With LDA, we obtain for Ta2HfC3 in Immm, orthorhombic a density of electronic states g(E) within roughly 0.2 eV on either side of the Fermi level of 0.282 states/eV per atom. Calculations on ordered In0.75Ga0.25Se in P3m1, trigonal (under biaxial strain of +0.5% in the (0001) plane) with rev-vdW-DF2 yield a volume of 28.9 Å³/atom. Calculations on ordered Si0.5Sn0.5 in P6_3mc, hexagonal (under biaxial strain of +0.5% in the (0001) plane) with PBEsol yield a computed bandgap energy of 0.00 eV. With PBE, we obtain for InAuO in Cmme (-0.75% biaxial strain in the (001) plane) a longest center-to-vertex distance in the In coordination polyhedron of 2.395 Å and a strain perpendicular to the (001) plane of 1.315 %. Calculations on fcc Fe with PBE (remark: not the ground state) yield an elastic modulus C12 of 143.1 GPa, an elastic modulus C44 of 179.4 GPa and a highest spin magnetic moment among all atomic sites of 1.101 Bohr magnetons. As measured, Fe (Fm-3m) has a C12 of 122 GPa (γ (fcc), single crystal, 1428 K, adiabatic, approximate), a C44 of 77 GPa (γ (fcc), single crystal, 1428 K, adiabatic, approximate) and an ordered moment of 0.7 μB (γ (fcc), for Fe, approximate, metastable γ-Fe at low temperature). Calculations on Pb5SnS4Se2 in C2/m, monoclinic (ε_[010] = +3%, uniaxial) with r2SCAN yield a direction-averaged hole mass mh (harmonic mean) of 0.148 m0. Calculations on Fe7Pd in Cmmm, orthorhombic with PET-OMat-S (machine-learned potential) yield a formation energy of 0.04 eV/atom. Calculations on W3MoS7Se in P3m1 (-0.5% uniaxial strain along [1-100]) with PBE+D3(BJ) yield a volume of 17.6 Å³/atom.